DFT (LDA) gives a (10-10)-oriented Al<sub>3</sub>NiTa<sub>2</sub> surface [P6<sub>3</sub>/mmc] (8.8 Å slab) (remark: doubtful: it includes the strain energy of another functional's geometry) a surface energy σ of 2.60 J/m^2.

DFT-r2SCAN predicts that a (11-20)-oriented BiBr<sub>6</sub>CsLi<sub>2</sub> surface [R-3] (3.5 Å slab) has a surface energy σ of 0.21 J/m^2.

PBEsol+D3(BJ) gives a (11-20)-oriented ordered Ba<sub>0.5</sub>Sr<sub>0.5</sub>Cl<sub>2</sub> surface [R-3m] (5.0 Å slab) (remark: doubtful: it includes the strain energy of another functional's geometry) a surface energy σ of 0.42 J/m^2.

DFT-HSE06 predicts that a (110)-oriented F<sub>6</sub>Fr<sub>2</sub>RhTl surface [Fm-3m] (9.8 Å slab) has a surface energy σ of 0.26 J/m^2.

DFT-HSE06 gives a (11-20)-oriented AuNiPdSn<sub>2</sub> surface [P3m1] (6.5 Å slab) (remark: doubtful: it includes the strain energy of another functional's geometry) a surface energy σ of 0.92 J/m^2.

r²SCAN+D4 predicts that the (110) surface of YbAu2 [I4/mmm] (12.9 Å film) (remark: doubtful: it includes the strain energy of another functional's geometry) has a surface energy σ of 0.89 J/m^2.

SevenNet-0 (machine-learned potential) predicts that a (100)-oriented AgO<sub>4</sub>PZn surface [I-4] (7.7 Å slab) has a surface energy σ of 0.48 J/m^2.

DFT-r2SCAN gives the (001) surface of Sc5Rh6Ga [Immm] (13.3 Å film) a surface energy σ of 1.87 J/m^2.

DFT-HSE06 predicts that the (100) surface of LaRh2P2 [I4/mmm] (6.2 Å film) (remark: doubtful: it includes the strain energy of another functional's geometry) has a surface energy σ of 1.55 J/m^2.

DFT (LDA) predicts that a (101)-oriented CrMo<sub>4</sub>Nb surface [P4/mmm] (11.8 Å slab) (remark: doubtful: it includes the strain energy of another functional's geometry) has a surface energy σ of 3.56 J/m^2.

DFT-HSE06 predicts that a (110)-oriented Cd<sub>2</sub>Rb<sub>2</sub>SSe<sub>2</sub> surface [C2/m] (4.1 Å slab) has a surface energy σ of 0.25 J/m^2.

DFT-HSE06 predicts that a (100)-oriented Cs<sub>3</sub>O<sub>2</sub>S<sub>2</sub>V surface [Imm2] (16.3 Å slab) (remark: doubtful: it includes the strain energy of another functional's geometry) has a surface energy σ of 0.05 J/m^2.

PET-OMat-S (machine-learned potential) predicts that a (10-11)-oriented Co<sub>2</sub>Cu<sub>2</sub>Ni surface [R-3m] (8.5 Å slab) has a surface energy σ of 2.08 J/m^2.

r²SCAN+rVV10 gives a (100)-oriented Co<sub>5</sub>Ta surface [Cmmm] (3.6 Å slab) a surface energy σ of 2.87 J/m^2.

DFT-PBEsol predicts that a (110)-oriented Au<sub>2</sub>InMg<sub>3</sub> surface [Pmc2<sub>1</sub>] (7.9 Å slab) has a surface energy σ of 1.06 J/m^2.

DFT-r2SCAN gives a (110)-oriented InPd<sub>4</sub>Y<sub>5</sub> surface [P4/mmm] (7.4 Å slab) a surface energy σ of 1.10 J/m^2.

DFT-HSE06 gives the (010) surface of Pd2PtGe2 [Cmc21] (20.4 Å film) (remark: doubtful: it includes the strain energy of another functional's geometry) a surface energy σ of 1.02 J/m^2.

DFT-PBEsol gives a (11-20)-oriented AsCdGaS surface [R3m] (4.0 Å slab) a surface energy σ of 0.44 J/m^2.

DFT-PBEsol gives a (100)-oriented Hg<sub>2</sub>MgTe<sub>3</sub> surface [Imm2] (9.2 Å slab) a surface energy σ of 0.22 J/m^2.

r²SCAN-L gives a (110)-oriented Ag<sub>2</sub>Cu<sub>7</sub> surface [Immm] (8.4 Å slab) (remark: doubtful: it includes the strain energy of another functional's geometry) a surface energy σ of 1.18 J/m^2.

DFT-PBEsol gives a (111)-oriented cubic Al<sub>3</sub>Zr surface (7.1 Å slab) a surface energy σ of 1.32 J/m^2.

r²SCAN+D3(BJ)-ATM predicts that a (11-20)-oriented AgCl<sub>6</sub>Rb<sub>2</sub>Rh surface [P-3m1] (10.4 Å slab) has a surface energy σ of 0.25 J/m^2.

PET-OMat-S (machine-learned potential) gives a (001)-oriented Ni<sub>4</sub>S surface [P-42<sub>1</sub>c] (7.5 Å slab) a surface energy σ of 1.70 J/m^2.

BLYP gives a (010)-oriented CaCuTe<sub>3</sub>Y surface [P2<sub>1</sub>/m] (6.3 Å slab) (remark: doubtful: it includes the strain energy of another functional's geometry) a surface energy σ of 0.54 J/m^2.